First-principles data

We ran GGA-PBE on the (010) surface of AgCuGeSe3 in Cm (4.1 Å film) and found that its calculated VBM–CBM gap is 0.93 eV. When Br2 Cl1 P3 Zn6 in P31m is calculated with HSE (remark: doubtful: it includes the strain energy of another functional's geometry), the energy of mixing ΔE_mix (reference states: Zn2PBr and Zn2PCl, both in space group P3m1) is -0.768 meV per atom. We ran PET-OMat-S (machine-learned potential) on TaNb3C2N2 in Pmm2 and found that its compression modulus is 291 GPa. We ran PBE0@PBE on a substitutional lithium impurity at the sodium site (Li_Na) in Ba1 Cl1 Na1 O6 Sr1 in F-43m (site fraction 1/4) and found that its calculated occupied-unoccupied gap is 3.644 eV.